DFT results

Formula; Space group; System; Method; Result
As4GaIn5N2; Cm; -1% equibiaxial strain in (010); GGA-PBEsol; "strain-induced change in total energy 1.685 meV atom⁻¹; mean biaxial stress (tension positive) -1.095 GPa"
La5Pb2O12; C2/m; -; r²SCAN; "ρ 6.901 g/cc; mean nearest-neighbour (NN) spacing 2.285 Å; unit-cell parameter a 13.21 Å; b lattice parameter 6.349 Å; length of lattice vector c 7.818 Å; interaxial angle β in the conventional cell 107.2 °"
H6Mg2Ru; Fm-3m; under uniaxial strain of +1% in the [111] direction; r²SCAN; conduction-band effective mass 0.71 m_0
BiInS3Sb2Te3; Cm; Cm configuration, 100% heteroatomic pairs; r²SCAN; hole effective mass (harmonic mean over directions) 0.326 m_0